{"compound": "cubic GaAs", "system": "Ga vacancy neighboring a B-for-Ga substitution (V_Ga–B_Ga), charge 0, spin 3/2, about Cs symmetry, nucleus: As with 3 Ga at 2.46 Å, 3.89 Å from the atom with the most spin, mean of 2 alike", "method": "HSE", "remark": "the ground state is unsure; the isotropic part lacks core polarization; in a test radical the isotropic part was over 25% off the all-electron value", "isotropic part of the ⁷⁵As hyperfine interaction [MHz]": 158, "axial hyperfine interaction parameter b for ⁷⁵As (where A∥ = a + 2b) [MHz]": 38.0}